Calculated properties

## hydroxylated monoclinic HfO2(-111) surface (2.3 terminal OH/nm², 2.3 bridging OH/nm²), surface O atom (bonded to 3 Hf, and to Hf of the adsorbate; 1.2 Å below the adsorbate-free surface's top heavy atom) beside the adsorbed product of the step O-Hf(C5H5)(NMe2)2* + H2O → O-Hf(C5H5)(NMe2)(OH)* + HNMe2 (earlier: HfCp(NMe2)3 binds at O-H and loses NMe2 as HNMe2), coverage 0.76 per nm²
PBEsol ΔSCF on r2SCAN+rVV10 geometries results
remark: its lab check passed, but had no case like this; the product may have lower forms
EB(O 1s) (adsorbate-free surface E_vac = 0, calibrated to one experimental line): 535.31 eV
EB(O 1s) − EB(substrate O 1s): -0.04 eV

## Sc2Au2Sn [P4/mbm], r2SCAN structure
r2SCAN + SOC results
Fermi velocity averaged over the Fermi surface: 6.22 ×10⁵ m/s